Calculated properties

The dilute limit of Bi doping in Ru₂DySi₂ (space group I4/mmm, no. 139) was studied in r2SCAN (remark: it replaces Si), where its solution enthalpy at the solid solubility limit equals 1.34 eV and its solute-induced volume change equals 12.5 Å³ per solute atom.
A neutral O vacancy defect (v_O) in perovskite lanthanum lutetium oxide (Wyckoff position 8d at (0.2, 0.56, 0.69), in the O-rich limit) was studied in r2SCAN, where its formation energy E_f equals 6.89 eV.